Calculated properties

Compound, Space group, Functional, D(E) averaged from about 0.2 eV below to about 0.2 eV above EF [states/eV per atom]
AlNiCu, I4mm, DFT-PBEsol, 0.459